IrGa3 (#136), compare: mixture / RPBE against the same mixture relaxed again / E_RPBE(compound) − E_RPBE(competing-phase mixture): 10 meV atom⁻¹
HgCo2S4 (Fd-3m), compare: mixture / RPBE against the same mixture relaxed again / E_RPBE(compound) − E_RPBE(competing-phase mixture): 38 meV atom⁻¹
BeGeP2 (#122), compare: mixture / RPBE against the same mixture relaxed again / E_RPBE(compound) − E_RPBE(competing-phase mixture): -32 meV atom⁻¹
antiperovskite Sc3InN (Pm-3m), compare: mixture / RPBE against the same mixture relaxed again / E_RPBE(compound) − E_RPBE(competing-phase mixture): -116 meV atom⁻¹
Ga2GeSe (#122), compare: mixture / RPBE against the same mixture relaxed again / E_RPBE(compound) − E_RPBE(competing-phase mixture): 10 meV atom⁻¹